Calculated properties

Zr2ZnN [P6_3/mmc], point defect B_{N}, dopant: B, 25%
functional: DFT-LDA
electronic DOS in a window of about ±0.4 eV centered on the Fermi energy: 0.659 states/eV per atom

ordered Ba2.5Sr0.5Mg2 [P4/mmm]
functional: HSE03
electronic DOS in a window of about ±0.4 eV centered on the Fermi energy: 0.939 states/eV per atom

D8m Mo5Si3, point defect Al_{Si} (next to 8 Mo and 2 Si), 1/18 substitution
functional: DFT (PBEsol)
electronic DOS in a window of about ±0.4 eV centered on the Fermi energy: 0.635 states/eV per atom

InGa4P2Sb3 [Cm]
functional: DFT (PBEsol)
electronic DOS in a window of about ±0.4 eV centered on the Fermi energy: 0.068 states/eV per atom

Zr3Zn3N [Fd-3m], point defect Al_{Zn} (12-fold site), 1/12 substitution
functional: DFT (r2SCAN)
electronic DOS in a window of about ±0.4 eV centered on the Fermi energy: 0.595 states/eV per atom

Zr6MnSn2 [P-62m]
functional: hybrid DFT (HSE06)
electronic DOS in a window of about ±0.4 eV centered on the Fermi energy: 0.789 states/eV per atom

Re4CrSi3 [I4/mcm]
functional: DFT-LDA
electronic DOS in a window of about ±0.4 eV centered on the Fermi energy: 0.798 states/eV per atom

orthorhombic PtSi
functional: hybrid DFT (HSE06)
electronic DOS in a window of about ±0.4 eV centered on the Fermi energy: 0.185 states/eV per atom

Zr5Sn3P [P6_3/mcm], point defect As_{P}, 1/4 substitution
functional: r²SCAN+SOC
electronic DOS in a window of about ±0.4 eV centered on the Fermi energy: 0.485 states/eV per atom

La3Cu4Al4 [I-42m], point defect Zn_{Cu}, 1/12 substitution
functional: DFT-LDA
electronic DOS in a window of about ±0.4 eV centered on the Fermi energy: 0.537 states/eV per atom

hexagonal NbB2, point defect In_{Nb}, 1/8 substitution
functional: BLYP
electronic DOS in a window of about ±0.4 eV centered on the Fermi energy: 0.366 states/eV per atom

BaAuZnIn [R3m], point defect Zn_{Au} (q = 0), cell size N_atoms = 32
functional: hybrid DFT (HSE06)
electronic DOS in a window of about ±0.4 eV centered on the Fermi energy: 0.569 states/eV per atom

Fe2Pd9Bi [P4/mmm], point defect Au_{Pd} (site 2 of 4), 1/18 substitution
functional: DFT (r2SCAN)
electronic DOS in a window of about ±0.4 eV centered on the Fermi energy: 0.664 states/eV per atom
spin polarization P close to the Fermi level: -47.16 %
total spin moment per cell: 18.15 μ_B
largest on-site spin moment: 3.556 μ_B

Sc4CuC2Sb [P-6m2], point defect In_{Sb}, 1/4 substitution
functional: hybrid DFT (HSE06)
electronic DOS in a window of about ±0.4 eV centered on the Fermi energy: 0.401 states/eV per atom

Zr4V8W4C5N3 [Fmm2]
functional: DFT (r2SCAN)
electronic DOS in a window of about ±0.4 eV centered on the Fermi energy: 0.438 states/eV per atom
mixing energy relative to ZrV2WN2 and ZrV2WC2 in the Pmma structure: 18.80 meV atom⁻¹

WAl4 [Cm], point defect In_{Al} (site 2 of 7), 1/24 substitution
functional: r²SCAN+SOC
electronic DOS in a window of about ±0.4 eV centered on the Fermi energy: 0.302 states/eV per atom

LaIr2Al3 [P6/mmm], Y substituting for La, 1 in 6
functional: DFT (r2SCAN)
electronic DOS in a window of about ±0.4 eV centered on the Fermi energy: 0.507 states/eV per atom

Ca2MgCu2 [P-3m1], Pb substituting for Mg, 1 in 6
functional: DFT (PBEsol)
electronic DOS in a window of about ±0.4 eV centered on the Fermi energy: 0.660 states/eV per atom

Hf2N [P-3m1]
functional: hybrid DFT (HSE06)
electronic DOS in a window of about ±0.4 eV centered on the Fermi energy: 0.478 states/eV per atom

GeSiC [P-3m1], point defect V_{C} (q = 0), cell size N_atoms = 24
functional: hybrid DFT (HSE06)
electronic DOS in a window of about ±0.4 eV centered on the Fermi energy: 0.099 states/eV per atom

MoRh2 [Pnma]
functional: r²SCAN+rVV10
electronic DOS in a window of about ±0.4 eV centered on the Fermi energy: 0.641 states/eV per atom

Sr2Cu3O5 [Cmmm], Li substituting for Cu (site 1 of 2), 1 in 12
functional: hybrid DFT (HSE06)
electronic DOS in a window of about ±0.4 eV centered on the Fermi energy: 0.149 states/eV per atom

MgWPt2 [P4/mmm]
functional: DFT (r2SCAN)
electronic DOS in a window of about ±0.4 eV centered on the Fermi energy: 0.475 states/eV per atom

Nb2WMoSe8 [P3m1]
functional: rev-vdW-DF2
electronic DOS in a window of about ±0.4 eV centered on the Fermi energy: 0.395 states/eV per atom

AuAgCu2 [Pmmm]
functional: optPBE-vdW
electronic DOS in a window of about ±0.4 eV centered on the Fermi energy: 0.272 states/eV per atom

SrHg3 [P63/mmc], Ba substituting for Sr, 1 in 6
functional: r²SCAN+rVV10
electronic DOS in a window of about ±0.4 eV centered on the Fermi energy: 0.534 states/eV per atom

HfPtGa6 [R-3m], point defect V_{Pt} (q = 0), cell size N_atoms = 32
functional: r²SCAN-L
electronic DOS in a window of about ±0.4 eV centered on the Fermi energy: 0.345 states/eV per atom

La2ZnGa3Al4 [P-4m2], point defect Sn_{Ga} (5-fold site), 1/12 substitution
functional: HISS
electronic DOS in a window of about ±0.4 eV centered on the Fermi energy: 0.326 states/eV per atom

MgCd2Sn2Se5 [Cm], point defect V_{Se} (q = 0) (next to 3 Cd and 3 Mg), cell size N_atoms = 30
functional: r²SCAN+SOC
electronic DOS in a window of about ±0.4 eV centered on the Fermi energy: 0.041 states/eV per atom

CaLa2Zn3 [P4/mmm], point defect Zn_{La} (q = 0), cell size N_atoms = 24
functional: DFT (PBEsol)
electronic DOS in a window of about ±0.4 eV centered on the Fermi energy: 0.808 states/eV per atom

Ta3Mo [P-1]
functional: DFT (r2SCAN)
electronic DOS in a window of about ±0.4 eV centered on the Fermi energy: 0.993 states/eV per atom

MgScAu2Si2 [Amm2], Sn substituting for Si, 1 in 8
functional: r²SCAN+SOC
electronic DOS in a window of about ±0.4 eV centered on the Fermi energy: 0.295 states/eV per atom